Calculated properties

At the HSE06 level, a fluorine-for-oxygen substitution next to interstitial hydrogen (F_O–H_i) in monoclinic gallium sesquioxide (charge-state-specific ground-state geometry) (remark: the pair may not be bound; not checked against measurements) shows a change in formation energy at a hydrostatic volume change of -1.5% (charge +2, Fermi level at the valence band top) of 75 meV, a change in formation energy at a hydrostatic volume change of +1.5% (charge +2, Fermi level at the valence band top) of -78 meV, a change in formation energy at -2% biaxial strain in the (001) plane (charge +2, Fermi level at the valence band top) of 153 meV, a change in formation energy at +2% biaxial strain in the (001) plane (charge +2, Fermi level at the valence band top) of 49 meV, a change in formation energy at -1% strain under uniaxial stress along [100] (charge +2, Fermi level at the valence band top) of 0 meV and a change in formation energy at +1% strain under uniaxial stress along [100] (charge +2, Fermi level at the valence band top) of 4 meV. According to r²SCAN+rVV10, Cr(CO)6 adsorbed on bare CoSi2(111), ending in a Si-Co-Si trilayer (coverage 0.91 per nm², intact) has a shortest nonbonded distance from adsorbate O to surface Si of 3.59 Å. According to HSE06, a vacancy on the aluminum sublattice (V_Al) in wurtzite aluminium nitride (charge-state-specific ground-state geometry) (remark: not checked against measurements) has a transition level above valence band (-1/-2) of 2.39 eV, a pressure coefficient of the transition level's height above the valence band (-1/-2) of 11 meV/GPa and a pressure coefficient of the transition level's depth below the conduction band (-1/-2) of 33 meV/GPa. At the r²SCAN-D4/SMD//B3LYP-D4 level, the breaking of the germanium-germanium bond in Ge(OH)3-GeH3 (a molecular model of germanium) by the OH⁻ ion in water (3 additional explicit water molecules, 1 M etchant, associative mechanism) (remark: this method missed its lab check; ωB97M-V's barriers for Ge and SiGe are far above those from measured etch rates) shows a Gibbs energy barrier at 25 °C (largest rise from the reactants or any minimum reached first) of 61.3 kJ/mol and a log10 of the Eyring rate per bond in s⁻¹ (25 °C, 1 mol/L of etchant) of 2.1. According to r²SCAN, Ge on Si's site in MoSi2 in I4/mmm (remark: not checked against measurements) has a formation energy relative to that of Ge's most stable site (extreme Mo-rich limit, where a native defect costs no energy) of 0.00 eV, a formation energy relative to that of Ge's most stable site (extreme Si-rich limit, where a native defect costs no energy) of 0.00 eV and a formation energy relative to that of Ge's most stable site (chemical potentials midway between their two extremes) of 0.00 eV. At the binary-encounter-Bethe (BEB) theory on Hartree-Fock orbitals with an ωB97M-V threshold level, gaseous SiH3(OMe) (name: methoxysilane) (remark: not checked against measurements) shows an electron-impact ionization rate coefficient (Maxwellian electrons, kT = 2 eV) of 1.1e-16 m³/s, an electron-impact ionization rate coefficient (Maxwellian electrons, kT = 3 eV) of 1.1e-15 m³/s, an electron-impact ionization rate coefficient (Maxwellian electrons, kT = 5 eV) of 8.7e-15 m³/s and an electron-impact ionization rate coefficient (Maxwellian electrons, kT = 10 eV) of 5.1e-14 m³/s. At the RPBE level, a Si dangling bond (backed by two Si and one O) near the interface of HfO2/SiO2 on Si(001) (0.5 Å into the Si from interface 4, the lower (001) face of Si against SiO2, total charge 0, reaction: Si-H → bare Si + H on a nearby anion) (remark: one path at one site in one model; the end is hardly a minimum; the products have a lower arrangement; no saddle lies above both ends; the same calculation in HSE06 missed its lab check) shows a reverse barrier of 0.00 eV. According to RPBE//rev-vdW-DF2, the reaction Ru(tmm)(CO)2* → Ru(tmm)(CO)* + CO* on Ru(0001) (tmm: trimethylenemethane) (remark: the barrier may be too low, as DFT didn't follow the whole path) has an activation barrier from the adsorbed reactant of 0.42 eV. At the HSE06 on r²SCAN geometries level, GaN (P63mc) with Si on 2.78% of the N sites (1.2×10²¹ cm⁻³) (periodic array of neutral dopants, at the undoped r2SCAN lattice, no spin-orbit coupling) (remark: not checked against measurements) shows a magnetic moment per dopant of 1 μB, a magnetic moment on Si of 0.20 μB and a magnetic moment on Si's neighbors of 0.17 μB. At the HSE06 on r²SCAN geometries level, an In atom (bonded to 6 O; 3.65 Å from the defect) at an O vacancy (charge 0; the missing O was bonded to 4 In; nearest metals In at 1.9 Å, In at 2.1 Å, In at 2.3 Å, In at 2.3 Å and In at 3.4 Å) in amorphous In-Ga-Zn oxide (In:Ga:Zn = 10:1:1) (remark: such values missed their lab check, which had only other elements; a learned potential made the glass) shows a quadrupole coupling C_Q of ¹¹⁵In of 162 MHz. At the RPBE//rev-vdW-DF2 level, the H2 adsorbate on the NiAl(110) slab with mixed Al–Ni termination and a pre-existing Cl adlayer of 8.5 atoms/nm² (0.94 nm² of surface per periodic cell) (remark: a rough estimate, and no saddle) shows an energy to press the molecule through the layer, relative to the gas of 1.09 eV. According to ωB97M-V//ωB97X-D3(BJ), the gas-phase dissociation AlF3(OMe2)⁺ (in loosely held pieces) → AlF3⁺ + Me2O (remark: not checked against measurements; unsure, as CCSD(T) disagrees) has a dissociation energy at 0 K of 4.73 eV. At the ωB97X-D3(BJ) level, gaseous ZnEt(vinyl)⁺ (doublet, cation of: ethyl(vinyl)zinc) shows a Hirshfeld charge on the Zn atom of 0.63 e, a Hirshfeld charge on the ethyl ligand of 0.34 e, a Hirshfeld charge on the vinyl ligand of 0.03 e, a Hirshfeld spin population on the Zn atom of 0.10, a Hirshfeld spin population on the ethyl ligand of 0.70 and a Hirshfeld spin population on the vinyl ligand of 0.20. According to transition-state theory on r²SCAN+rVV10, one triplet O2 molecule in hydrogenated amorphous carbon (a-C:H) with 36% H (modelled as C96H54) (remark: not checked against measurements; the glass is a bond-switching model; the search can miss sites where the gas takes an electron or reacts; uncertain by an order of magnitude or more; a real film may be far more permeable; in some cells a lower path may be missing, or another electronic state may be lower, or the top is approximate, as no saddle converged) has a log10 of the permeability in mol/(m s Pa) (dilute gas, 200 °C, median over 5 cells) of -29.2 and a log10 of the permeability in mol/(m s Pa) (dilute gas, 400 °C, median over 5 cells) of -25.0. According to HSE06, interstitial arsenic (As_i) in wurtzite zinc monoxide (using elemental reference phases for the atomic chemical potentials) (remark: a lower state may be missing; not checked against measurements) has a formation energy with Fermi level in mid gap of 2.94 eV, a most stable charge with Fermi level in mid gap of 3 e, a formation energy with Fermi level at valence band top (charge +3) of -0.88 eV, a formation energy with Fermi level at valence band top (charge +1) of 3.04 eV and a formation energy with Fermi level at valence band top (charge 0) of 5.19 eV. According to r²SCAN, interstitial hydrogen close to the interface between Al2O3 and GaN(0001) (0.6 Å into the amorphous Al2O3 from interface 1, the Ga face, (0001), of GaN against Al2O3, bonded to 1 O at charge +1, bonded to 1 Al at charge -1, Fermi level at the VBM of GaN, against H2 molecules) (remark: one site in one model; its depth differs with its charge; not checked against measurements) has a formation energy (charge +1) of -1.56 eV and a formation energy (charge -1) of 3.19 eV.